Calculated properties

CsAgCl2 (space group P4/nmm), (100) surface, 7.4 Å film
functional: PET-OMAD-S (machine-learned potential)
surface energy: 0.18 J/m²

Cd₃ZnS₂Se₂(010) surface (space group Amm2, orthorhombic), film 10.5 angstroms in thickness
functional: PBEsol
electron affinity: 4.01 eV

Mg₂Ga₁₀B₃N₃P₁₂ (space group Cm, monoclinic), pair in the far arrangement
functional: HSE06
calculated widest gap near the Fermi level: 1.143 eV
calculated gap between filled and empty levels: 0.000 eV
largest spin moment on one atom: 0.051 μB

Tl₂S₂Te(110) surface (space group Cmc2₁, orthorhombic), film 11.9 angstroms in thickness
functional: r²SCAN
electron affinity: 3.28 eV

CaAu₅ (space group P6/mmm, hexagonal), nickel-on-gold substitution (Ni_Au) (8-fold site), 1 out of 30
functional: PBEsol
remark: doubtful
substitution energy: 0.02 eV

Cs2PtF6 (space group P-3m1), (11-20) surface, 12.4 Å film
functional: TM
remark: doubtful: it includes the strain energy of another functional's geometry
surface energy: 0.35 J/m²

Ni₆AgS₈ (space group R-3, rhombohedral), neutral interstitial sulfur (Sᵢ), simulation box of 30 atoms
functional: r²SCAN+rVV10
density of states within about 0.4 eV of the Fermi level: 0.518 states/eV per atom

strontium tungstate (space group C2/c, monoclinic)
functional: PBEsol
lattice constant a: 7.662 Å
lattice constant b: 11.84 Å
lattice constant c: 5.418 Å

Cs₂Li₄AsSb (space group Pmm2, orthorhombic), neutral oxygen at an interstitial site (Oᵢ), relative to the pure elements, supercell of 32 atoms
functional: SOGGA
formation energy: -2.51 eV

SrLaFeSnO₆ (space group Pc, monoclinic), aluminum-on-tin substitution (Al_Sn), 1 out of 4
functional: HISS
remark: not the ground state
calculated widest gap near the Fermi level: 3.590 eV
calculated gap between filled and empty levels: 0.000 eV
net spin moment of the cell: 19 μB
largest spin moment on one atom: 4.168 μB

LaZn₂GaGe (space group Cmme, orthorhombic), nickel-on-germanium substitution (Ni_Ge), 1 out of 6
functional: PBEsol
density of states within about 0.4 eV of the Fermi level: 0.303 states/eV per atom

BaIr₄Si₄(001) surface (space group I4/m, tetragonal), film 6.1 angstroms in thickness
functional: HSE06
remark: doubtful: it includes the strain energy of another functional's geometry
surface energy: 1.68 J/m²

MgCdTeS (space group Cm, monoclinic)
functional: r²SCAN
volume: 28.9 Å³ per atom

cadmium iodide, mercury-on-cadmium substitution (Hg_Cd) in a sheet, 1 out of 12
functional: r²SCAN
lattice constant a: 4.291 Å
height between the outermost atoms: 3.446 Å
mean distance from the doped site to its 6 nearest neighbours: 3.040 Å
change in area per atom: 0.146 %

InSbSe (space group Cm, monoclinic), ultrathin sheet, 1-layer
functional: HSE06+D3
calculated band gap: 2.04 eV

PtPd₃Cu₃(0001) surface (space group R-3, rhombohedral), film 8.7 angstroms in thickness
functional: r²SCAN+D3(BJ)
density of states within about 0.2 eV of the Fermi level: 0.985 states/eV per atom

YNbSe₄ (space group I4₁/a, tetragonal)
functional: r²SCAN
volume: 26.5 Å³ per atom

In8Sn (space group I4/mmm), (001) surface, 10.0 Å film
functional: r²SCAN
work function: 3.94 eV

thallium(I) chloride(110) surface (space group Fm-3m, cubic), film 11.2 angstroms in thickness
functional: HSE06
surface energy: 0.16 J/m²

Ca₂Pd₆Ge₃ (space group P31m, trigonal), neutral germanium on the palladium site (Ge_Pd) (10-fold site), simulation box of 33 atoms
functional: r²SCAN+SOC
density of states within about 0.4 eV of the Fermi level: 0.459 states/eV per atom

Ir₂NiO₆(001) surface (space group P4₂/mnm, tetragonal), film 4.6 angstroms in thickness
functional: LDA
remark: doubtful
work function: 5.21 eV

V₂Al₃ (space group P4/m, tetragonal), germanium-on-aluminum substitution (Ge_Al) (next to 6 Al and 6 V), 1 out of 18
functional: PBEsol
substitution energy: 0.10 eV

ScTe3 (space group Cmcm), sheet, 2 layers
functional: N12-SX
calculated band gap: 0.00 eV

Y₆ScAlN₈ (space group P2/m, monoclinic), neutral scandium on the yttrium site (Sc_Y) (site 4 of 4), relative to the pure elements, supercell of 32 atoms
functional: r²SCAN
formation energy: -0.15 eV

YCu₃Al₂ (space group P6/mmm, hexagonal)
functional: BLYP
density of states within about 0.4 eV of the Fermi level: 0.471 states/eV per atom

ZrBrCl, neutral Br-on-Cl antisite in a sheet, 36-atom cell, from the pure elements
functional: PET-OMat-S+D3(BJ) (machine-learned potential)
formation energy: 0.47 eV

ordered InAs₀.₅Sb₀.₅ (space group P4/nmm, tetragonal)
functional: r²SCAN+D3(BJ)
remark: doubtful
density of states within about 0.2 eV of the Fermi level: 0.313 states/eV per atom

platinum dioxide(001) surface (space group Pa-3, cubic), film 7.4 angstroms in thickness
functional: SevenNet-l3i5 (machine-learned potential)
surface energy: 1.33 J/m²

Y₄AlCl₅(010) surface (space group C2/m, monoclinic), film 3.7 angstroms in thickness
functional: PBEsol
ionization energy: 3.07 eV

LiNbFeSn (space group F-43m), (110) surface, 4.3 Å film
functional: HSE06
calculated band gap: 0.00 eV

SrPbHf₂O₆ (space group Imm2, orthorhombic), neutral vacant oxygen site (Va_O) (site 2 of 3), relative to the pure elements, supercell of 30 atoms
functional: SCAN
remark: doubtful: it includes the strain energy of another functional's geometry
formation energy: 6.27 eV

Ni₆CuIn₅ (space group P-6m2, hexagonal)
functional: r²SCAN
lattice constant a: 5.163 Å
lattice constant c: 8.497 Å